GaN:Sn (P63mc, [Sn] = 1.2×10²¹ cm⁻³, 2.78% of N sites), periodic charge-neutral doping, pristine r2SCAN lattice constants, SOC not included by r2SCAN (remark: not checked against measurements) => proportion of the CBM wavefunction residing on Sn 1.0 %, minority-minus-majority spin splitting of the conduction band minimum (CBM) 0.016 eV